DFT results

wurtzite gallium nitride [#186], Cd_Ga-Sc_Ga associate, charge 0, spin 1/2, about Cs symmetry, nucleus: Ga with 4 N at 1.93 to 1.95 Å, 1.95 Å from the atom with the most spin; PBEsol on HSE06 geometries; nuclear quadrupole coupling constant (NQCC) of gallium-69 11.2 MHz; Voronoi spin population of the atom -0.001 electrons
beta-gallium oxide, C_O-Mg_Ga associate, charge 0, spin 1/2, on the O site with 3 Ga at a mean 1.91 Å and the Ga site with 6 O at a mean 2.00 Å, about C1 symmetry, nucleus: Ga with 6 O at 1.89 to 2.09 Å, 4.47 Å from the atom with the most spin; DD-PBE0 on HSE06 geometries; nuclear quadrupole coupling constant (NQCC) of gallium-69 -11.3 MHz; Voronoi spin population of the atom 0.002 electrons